{"formula": "Mg2ZnSb2", "sg": "P3m1", "case": "absolute temperature 300 K", "xc": "r2SCAN meta-GGA", "median heat-carrier MFP [nm]": 8.3, "κ-weighted median phonon speed [km/s]": 2.0, "thermal-conductivity-weighted median phonon lifetime [ps]": 3.8}
{"formula": "BeCdSn2As4", "sg": "I-4", "xc": "HSE06+SOC", "electrical conductivity per relaxation time σ/τ of the undoped material at 600 K [×10¹⁸ per Ω m s]": 0.0012, "electrical conductivity per relaxation time σ/τ of the undoped material at 900 K [×10¹⁸ per Ω m s]": 0.031}
{"formula": "Ba3ThSe7", "sg": "Imm2", "case": "at 600 K", "xc": "r2SCAN+rVV10", "intragrain lattice thermal conductivity along a for a grain size of 100 nm [W/(m K)]": 0.79, "b-axis κph within one 100 nm crystallite [W/(m K)]": 0.68, "c-axis κph within one 100 nm crystallite [W/(m K)]": 0.59}
{"formula": "Li2MnSiO4", "sg": "Pmn21", "xc": "r2SCAN+U and HSE06", "largest thickness-shear coupling k² [%]": 11.7, "thin-film piezo coefficient e31f (max.) [C m⁻²]": 0.98, "maximum harvesting FOM (e31,f)²/(ε_0ε_r) [GPa]": 14.0}